## NaTiF4 (Pbcn)
r2SCAN+U results
wavenumber of the lowest optical phonon at the Γ point: 47 1/cm

## Ag2SiTe2Se (Cmc21)
r2SCAN+rVV10 results
wavenumber of the lowest optical phonon at the Γ point: 20 1/cm
highest optical phonon frequency for q → 0 including the nonanalytic term: 392 1/cm
largest principal static dielectric constant: 13.5